Simulation summary

We ran evGW0@r2SCAN on HgZn₅S₃Se₃ in P3m1 and found that its theoretical smallest direct gap is 1.964 eV.
We ran DD-r2SCANH on Cs₂HgGeSe₄ in I-4 and found that its theoretical smallest direct gap is 2.372 eV.
When cesium cadmium phosphide (CsCdP) in P4/nmm is calculated with DD-r2SCANH, the theoretical smallest direct gap is 1.369 eV.
When KLiGeCl₆ in F-43m is calculated with r2SCANh, the theoretical smallest direct gap is 3.063 eV.
We ran CAM-B3LYP on lithium potassium bismuth chloride (LiK₂BiCl₆) in R3 and found that its theoretical smallest direct gap is 7.739 eV.
When Mo2SSeTe2 in P3m1 is calculated with HSE06+D3(BJ), the theoretical smallest direct gap is 0.765 eV.
We ran LAK on lanthanum bismuth aluminum oxide (LaBiAl₂O₆) in Imm2 (+3% uniaxial strain along [100], other dimensions held) and found that its theoretical smallest direct gap is 4.467 eV.
We ran r2SCANh on scandium gold germanide (ScAuGe) in F-43m (+1.6% uniaxial strain along [111], other dimensions held) and found that its theoretical smallest direct gap is 1.171 eV.